Calculated properties

r2SCAN run on V3SnPb2CaTlO12 [P-1], (1 -1 1) surface plane finished: surface energy = 0.37 J/m2
r2SCAN run on Ti2HfC2 [R-3m], (01-18) surface plane finished: surface energy = 1.95 J/m2
r2SCAN run on Be4TeO7 [P63mc], (10-13) surface plane (remark: may be polar) finished: surface energy = 1.91 J/m2
r2SCAN run on Al2Ni6Zr3 [R-3m], (01-18) surface plane, spin-unpolarized finished: surface energy = 1.96 J/m2